{"compound": "lone tungsten adatom on a pseudomorphic Zn monolayer film on Cu(100)", "method": "transition-state theory on PBEsol with r²SCAN+rVV10's prefactor", "remark": "not checked against measurements; a lower route may have been missed; the adatom is metastable, as it's lower once it enters or rearranges the surface; functionals disagree on its spin; the added element's arrangement is assumed; the prefactor is assumed, and may be tenfold off", "per-path rate constant for adatom exchange with a surface atom at 25 °C [s⁻¹]": 1.3e+10, "per-path rate constant for adatom exchange with a surface atom at 100 °C [s⁻¹]": 3.6e+10}
{"compound": "lone copper adatom on a pseudomorphic Ru monolayer film on Mo(110)", "method": "transition-state theory on PBEsol with r²SCAN+rVV10's prefactor", "remark": "not checked against measurements; the added element's arrangement is assumed; the prefactor is assumed, and may be tenfold off", "per-path rate constant for adatom exchange with a surface atom at 25 °C [s⁻¹]": 0.00098, "per-path rate constant for adatom exchange with a surface atom at 100 °C [s⁻¹]": 1.3, "per-path rate constant for adatom exchange with a surface atom at 250 °C [s⁻¹]": 5000, "per-path rate constant for adatom exchange with a surface atom at 400 °C [s⁻¹]": 480000}
{"compound": "a single Ru adatom on Ta(110) with Ag in a quarter of its top layer", "method": "transition-state theory on PBEsol with r²SCAN+rVV10's prefactor", "remark": "not checked against measurements; the added element's arrangement is assumed; the prefactor is assumed, and may be tenfold off", "per-path rate constant for adatom exchange with a surface atom at 25 °C [s⁻¹]": 2.5e-16, "per-path rate constant for adatom exchange with a surface atom at 100 °C [s⁻¹]": 1.1e-10, "per-path rate constant for adatom exchange with a surface atom at 250 °C [s⁻¹]": 0.00029, "per-path rate constant for adatom exchange with a surface atom at 400 °C [s⁻¹]": 1.0}